clean Cu(111) surface versus an a-SiO2 surface with 4.1 OH groups per nm², initial uptake of Hf(NO3)4 after the inhibitor butanethiol (100 Pa; a full layer wherever it stays), precursor at 10 Pa by transition-state theory on rev-vdW-DF2//r2SCAN+rVV10 (no better than guessing on published processes) (remark: this method missed its lab check on sticking probabilities; first steps on ideal surfaces, not a film's selectivity; one patch of a glass that a learned potential made; the slab has a lower form; this approach missed its lab check on selectivity; uptake on Cu(111) may be too high) => log10 of the relative uptake rate on Cu(111) versus SiO2 at 150 °C -25.5, log10 of the relative uptake rate on Cu(111) versus SiO2 at 250 °C -20.4